DFT results

Q: What does optB88-vdW//r2SCAN+rVV10 give for the reaction O-H* + Ru(acac)2(CO)2 → O-Ru(acac)(CO)2* + Hacac (Ru(acac)2(CO)2 = bis(acetylacetonato)dicarbonylruthenium) at a full inhibitor layer of (dimethylamino)trimethylsilane (bound by SiMe3(NMe2) + H* → SiC3H9* + C2H7N; 2.8 per nm²), less one molecule per cell, on OH-terminated amorphous SiO2 (4.1 OH nm⁻²) (simulation cell cross-section 1.45 nm²) (remark: not checked against measurements; one patch of a glass that a learned potential made; the slab has a lower form; the top may be a constrained point on the way into the layer)?
A: The transition-state energy (relative to the separated reactants) is -0.04 eV and the shift of the transition-state energy by the inhibitor (inhibited less uninhibited surface, each at its best site) is 0.48 eV.